Computed values

According to PBEsol, CoCdSe2 in Cm has an average nearest-neighbor distance at the 4-coordinate Co site of 2.363 Å.

According to PET-OMAD-S (machine-learned potential), ZrHfN2 in P4/mmm (remark: without LO-TO splitting) has a highest Γ-point phonon frequency of 524 cm⁻¹.